DFT (PBEsol) run on BaAg2TiF8 [P2/m, no. 10], (100) in-plane biaxial strain of +1.5% finished: lowest zone-centre optic mode frequency (negative when imaginary) = 39.37 cm-1, average electronic part of the relative permittivity = 2.973, directionally averaged long-wavelength refractive index = 1.724
SevenNet-0+D3(BJ) (machine-learned potential) run on Cs3F2Cl [P-3m1, no. 164] finished: lowest zone-centre optic mode frequency (negative when imaginary) = 38.29 cm-1